Crystal; System; Method; Remark; Cl 2p3/2 BE (vs. E_vac of the adsorbate-free surface, one-point calibration to experiment) [eV]
dimerized (100) face of Si₀.₅Ge₀.₅, each dimer carrying OH on its silicon atom and H on its germanium atom, with the OH groups zigzagging from side to side along the row; Cl atom (bonded to Si of the surface) of reacted Cl2 (split into Cl (on Ge) and Cl (on Si)), coverage 0.82 × 10¹⁴ cm⁻²; PBEsol ΔSCF on r²SCAN+rVV10 geometries; "one random arrangement of the alloy; other products may be lower"; 203.62